First-principles data

compound & case & functional & remark & result \\
\hline
decomposition of chemisorbed OH into hydrogen and oxygen adatoms on Mo(110) pre-covered with 10.7 oxygen atoms per nm² & cell cross-section 1.12 nm^2 & rev-vdW-DF2 & this method missed its lab check on clean surfaces' barriers; the layer has a lower arrangement that the search missed & E_TS − E_IS, with the adsorbed reactant as initial state 1.20 eV; transition-state energy relative to that on the clean surface, both referenced to the gas phase 0.66 eV \\
fragmentation of the cyclic adsorbate C(CH2CH3)(SiH)CHCHCHCH into ethyl-Cp and SiH adspecies on the nickel/silicon-terminated (111) facet of NiSi & - & RPBE//rev-vdW-DF2 & the surface itself rearranges & E_TS − E_IS, with the adsorbed reactant as initial state 0.60 eV \\
CHCHCHCHC(a) → CCHCHCHC(a) + H(a) on the Ru(0001) facet & - & r²SCAN+rVV10//rev-vdW-DF2 & the same calculation in rev-vdW-DF2 missed its lab check & E_TS − E_IS, with the adsorbed reactant as initial state 0.15 eV \\
reaction Ta(NH2)Cp(CO)* → Ta(NH2)(Cp)* + CO* on N-terminated ε-TaN(10-11) & - & r²SCAN+rVV10//rev-vdW-DF2 & the same calculation in rev-vdW-DF2 missed its lab check & E_TS − E_IS, with the adsorbed reactant as initial state 1.79 eV \\
splitting of cyclo[CH2CH2CHCHCH] into cyclopentadiene and atomic hydrogen on iridium (211) (all species adsorbed) & - & r²SCAN+rVV10//rev-vdW-DF2 & the same calculation in rev-vdW-DF2 missed its lab check & E_TS − E_IS, with the adsorbed reactant as initial state 0.08 eV \\
elementary step CH3F* + * → CH3* + F* on NbSi2(10-12) with Si termination & - & RPBE//rev-vdW-DF2 & a structure isn't fully relaxed; the reactant is unbound in this method, so this means little & E_TS − E_IS, with the adsorbed reactant as initial state 0.80 eV \\
the reaction Rh(CH3C(O)CC(CH3)O)(acac)2* → Rh(acac)2* + CH3C(O)CC(CH3)O* on Al/Rh-terminated RhAl(110) & acac: acetylacetonate & RPBE//rev-vdW-DF2 & the surface itself rearranges; close to its periodic image, so may depend on the cell's size; the barrier may be too low, as DFT didn't follow the whole path; the barrier may be far too high, as the path may not begin at the reactant's lowest pose; the saddle is mainly another motion than the bond's breaking & E_TS − E_IS, with the adsorbed reactant as initial state 0.11 eV \\
BCl2(a) → BCl(a) + Cl(a) on the Rh(111) facet & - & r²SCAN+rVV10//rev-vdW-DF2 & the same calculation in rev-vdW-DF2 missed its lab check; the slab's lower magnetic state isn't used & E_TS − E_IS, with the adsorbed reactant as initial state 0.20 eV \\
the reaction Al(Me-amd)(CH3)2* → Al(CH3)2* + Me-amd* on Cu(111) & Me-amd: N,N'-dimethylacetamidinate & RPBE//rev-vdW-DF2 & the reactant is unbound in this method, so this means little & E_TS − E_IS, with the adsorbed reactant as initial state 0.35 eV \\
Al(C2H5)3* decomposition to Al(C2H5)2* + C2H5* on an Al-terminated γ-TiAl(110) slab & - & optB88-vdW//rev-vdW-DF2 & the same calculation in rev-vdW-DF2 missed its lab check; it probably has a faster way to split; a reactant or product has no intact minimum & E_TS − E_IS, with the adsorbed reactant as initial state 0.03 eV; apparent activation energy relative to the gas-phase reactant -1.11 eV \\
elementary step SiCl2N(CH3)2* + * → SiClN(CH3)2* + Cl* on C54-TiSi2(111) with Si termination & - & r²SCAN+rVV10//rev-vdW-DF2 & the same calculation in rev-vdW-DF2 missed its lab check & E_TS − E_IS, with the adsorbed reactant as initial state 0.76 eV \\
the reaction Ni(cyclo[C(CHCH3)CHCHCHCH])* → Ni* + cyclo[C(CHCH3)CHCHCHCH]* on Ni-terminated δ-Ni2Si(100) (axes b < a < c) & - & optB88-vdW//rev-vdW-DF2 & the same calculation in rev-vdW-DF2 missed its lab check & E_TS − E_IS, with the adsorbed reactant as initial state 0.91 eV \\
the reaction SiIN(CH3)2* → SiN(CH3)2* + I* on Si-terminated ZrSi2(021) (axes c < a < b) & - & r²SCAN+rVV10//rev-vdW-DF2 & the same calculation in rev-vdW-DF2 missed its lab check & E_TS − E_IS, with the adsorbed reactant as initial state 0.24 eV \\
elementary step SiH2I* + * → SiHI* + H* on TaSi2(10-12) with Si termination & - & r²SCAN+rVV10//rev-vdW-DF2 & the same calculation in rev-vdW-DF2 missed its lab check & E_TS − E_IS, with the adsorbed reactant as initial state 0.27 eV \\
the reaction SiCl3F* → SiCl2F* + Cl* on Si-terminated Mo3Si(110) & - & RPBE//rev-vdW-DF2 & DFT didn't follow the whole path; the reactant is unbound in this method, so this means little & E_TS − E_IS, with the adsorbed reactant as initial state 0.57 eV \\
C2H4* → 2 CH2* on the Si-terminated (112) surface of tetragonal MoSi2 & - & rev-vdW-DF2 & this method missed its lab check & E_TS − E_IS, with the adsorbed reactant as initial state 1.62 eV; apparent activation energy relative to the gas-phase reactant 0.30 eV \\